Computed values

ZnPt3La2Ge4 (space group P-4m2); r2SCAN; number of 5d electrons per lanthanum atom in filled states 2.2; occupied La 5d band center relative to the Fermi level -2.74 eV; number of 4f electrons per lanthanum atom in filled states 0.2; occupied La 4f band center relative to the Fermi level -1.92 eV; number of 5d electrons per platinum atom in filled states 8.9; occupied Pt 5d band center relative to the Fermi level -3.89 eV
PdNiGe (space group P4/nmm); r2SCAN; number of 4p electrons per germanium atom in filled states 2.9; occupied Ge 4p band center relative to the Fermi level -4.73 eV
FeCu2SbO6 (space group P1); r²SCAN+U; number of 3d electrons per copper atom in filled states 9.2; occupied Cu 3d band center relative to the valence band maximum -3.46 eV; number of 3d electrons per iron atom in filled states 5.6; occupied Fe 3d band center relative to the valence band maximum -6.19 eV; number of 5s electrons per antimony atom in filled states 0.7; occupied Sb 5s band center relative to the valence band maximum -8.60 eV
In5CoYb (space group P4/mmm); r2SCAN; number of 5s electrons per indium atom in filled states 1.0; occupied In 5s band center relative to the Fermi level -5.66 eV; number of 5p electrons per indium atom in filled states 2.0; occupied In 5p band center relative to the Fermi level -3.23 eV